Calculated properties

[DD-PBE0 on HSE06 geometries] sinoite (N2OSi2), N(O), charge 0, spin 1/2, about Cs symmetry, nucleus: Si with 1 O at 1.62 Å and 3 N at 1.72 to 1.73 Å, 3.87 Å from the atom with the most spin, mean of 2 alike (remark: the isotropic part lacks core polarization): isotropic part of the ²⁹Si hyperfine tensor = 1.23 MHz, anisotropic ²⁹Si hyperfine constant b (A∥ = a + 2b) = -0.30 MHz
[r2SCAN on HSE06 geometries] Si, Ga(Si)-Fe(i) associate, charge +1, spin 2, about Cs symmetry, nucleus: Si with 4 Si at 2.35 to 2.36 Å, 4.8 Å from the atom with the most spin, mean of 2 alike (remark: the isotropic part lacks core polarization): isotropic part of the ²⁹Si hyperfine tensor = -3.70 MHz, anisotropic ²⁹Si hyperfine constant b (A∥ = a + 2b) = -1.51 MHz
[PBEsol on HSE06 geometries] 4H-CSi, N(C)-V(Si) associate, 4H polytype, charge -2, spin 1/2, on the hexagonal site of C and the quasi-cubic site of Si, about C1 symmetry, nucleus: Si with 4 C at 1.83 to 1.90 Å, 1.83 Å from the atom with the most spin, the higher in isotropic coupling's size of 2 such (remark: the isotropic part lacks core polarization): isotropic part of the ²⁹Si hyperfine tensor = 22.1 MHz, anisotropic ²⁹Si hyperfine constant b (A∥ = a + 2b) = 0.26 MHz
[HSE06 hybrid DFT] beta-N4Si3 (P6_3/m, hexagonal), Mn(Si), charge -1, spin 2, about Cs symmetry, nucleus: Si with 4 N at 1.67 to 1.75 Å, 3.08 Å from the atom with the most spin, mean of 4 alike (remark: the isotropic part lacks core polarization): isotropic part of the ²⁹Si hyperfine tensor = -4.34 MHz, anisotropic ²⁹Si hyperfine constant b (A∥ = a + 2b) = -0.56 MHz
[PBEsol on HSE06 geometries] alpha-quartz SiO2 (P3221), F on O's site next to a vacancy of Si, charge -2, spin 1/2, about C1 symmetry, nucleus: Si with 4 O at 1.58 to 1.66 Å, 3.54 Å from the atom with the most spin (remark: HSE06, which gave the structure, may spread the hole too far; the isotropic part lacks core polarization): isotropic part of the ²⁹Si hyperfine tensor = -8.32 MHz, anisotropic ²⁹Si hyperfine constant b (A∥ = a + 2b) = -4.72 MHz